First-principles data

the aqueous cleavage of the Si-O bond of Si(SiH3)3-OH (a cluster model of silicon) by F⁻ (3 further explicit waters, etchant at 1 mol/L, associative path) was studied in r2SCAN-D4/SMD//B3LYP-D4 (remark: this method missed its lab check; the change with temperature is unreliable), where its log10 of the Eyring rate per bond in s⁻¹ (80 °C, 1 mol/L of etchant) equals 0.5.

An O atom (bonded to 4 In; 3.23 Å from the defect) at an O vacancy holding one H (charge -1; as H on metal; the missing O was bonded to 2 In and 1 Ga; nearest metals In at 1.8 Å, In at 2.2 Å, Ga at 2.9 Å, Ga at 3.2 Å and Ga at 3.2 Å) in amorphous indium-gallium oxide (2:1 In:Ga) was studied in LAK on r2SCAN geometries (remark: such values missed their lab check; a learned potential made the glass; it may ionize in a larger cell; metals trap two of the electrons, and in HSE06 such forms are almost never as stable as charge +1), where its quadrupole coupling C_Q of ¹⁷O equals 1.83 MHz.